At the PW6B95-D3(BJ)//ωB97X-D3(BJ) level, the gas-phase oxidative addition Ir(acac)(cod) + H2O → IrH(acac)(cod)(OH) (acac: acetylacetonate, cod: 1,5-cyclooctadiene) (remark: the same calculation in ωB97M-V missed its lab check on activation energies) shows an activation enthalpy at 298 K (from separated reactants, singlet path) of 146.9 kJ/mol.